monoclinic Ga2TeS2 (Cc, #9), V_Te center
functional: r2SCAN+rVV10 with HSE06 band edges
remark: further charges may be stable
ε(0/+2) − E_v: 0.76 eV
E_c − ε(0/+2): 1.77 eV
ε(-2/0) − E_v: 1.63 eV
E_c − ε(-2/0): 0.90 eV